First-principles data

With OFR2, we obtain for ZrTa5NiGe2 (Amm2) (remark: doubtful: it includes the strain energy of another functional's geometry) an enthalpy of mixing ΔH_mix from the P6̄2m end members Zr₆NiGe₂ and Ta₆NiGe₂ of 36.1 meV/atom.